According to r2SCAN+U, the (123̄2) face of rhombohedral In₃CrF₆ in R3̄, No. 148 (terminated by In over F (out of InF₂), F, InF (out of InF₂), 2 F and F) has a surface energy of 0.16 J/m2.
At the r2SCAN+rVV10 level, the (100) face of monoclinic Ba₃SnP₃ in P2₁/c, No. 14 (terminated by half a plane of Ba over P) shows a surface energy of 0.69 J/m2.
According to r2SCAN+rVV10, the (001) face of monoclinic C₆H₁₆Ag₂Cl₄N₂ in P2₁/c, No. 14 (terminated by Cl over H) has a surface energy of 0.25 J/m2.
According to r2SCAN meta-GGA, the (103) surface of Li2CuO2 in Immm (ending in Li over O) has a surface energy of 0.85 J/m2.
At the r2SCAN meta-GGA level, the (101) face of tetragonal CsV₂OS₂ in P4/mmm, No. 123 (terminated by half a plane of VO over S) shows a surface energy of 0.78 J/m2.
According to r2SCAN+rVV10, the (100) face of cubic Yb₄As₃ (terminated by half a plane of As over 2 Yb) has a surface energy of 1.36 J/m2.
At the r2SCAN+U+rVV10 level, the (001) face of monoclinic CsTi₂Cl₇ in P2₁/m, No. 11 (terminated by Cs (out of CsCl₃) over 3 Cl (out of CsCl₃) and Ti₂Cl) shows a surface energy of 0.30 J/m2.
According to r2SCAN+rVV10, the (011) face of monoclinic Ba₂SiTe₂Se₂ in P2₁/m, No. 11 (terminated by BaTe over Se) has a surface energy of 0.39 J/m2.